{"compound": "GaMe3 adsorbed on Pt(111), with a quarter layer of O in fcc hollows (2×2)", "system": "coverage 0.94 per nm², intact", "method": "vdW-DF2", "remark": "at best metastable, as a reacted form is lower in r2SCAN+rVV10", "shortest bond from adsorbate Ga to surface O [Å]": 2.28}
{"compound": "GaMe3 adsorbed on bare rutile GeO2(110)", "system": "coverage 0.93 per nm², intact", "method": "r2SCAN+rVV10", "remark": "at best metastable, as a reacted form is lower in r2SCAN+rVV10", "shortest bond from adsorbate Ga to surface O [Å]": 2.18, "largest change in Ga-C bond length on adsorption [Å]": 0.068, "largest change in C-H bond length on adsorption [Å]": 0.018}